HSE06 predicts that a V_O–H complex near the Ge(001)/GeO₂ interface (0.4 Å into the a-GeO₂ from interface 1) (remark: one site in one model; one charge is only metastable; the passivant doesn't stay bonded at the defect; this method missed its lab check) has a +3/+2 trap level above the germanium valence band edge of -0.37 eV, a +3/+1 trap level above the germanium valence band edge of -0.90 eV and a +2/+1 trap level above the germanium valence band edge of -1.42 eV.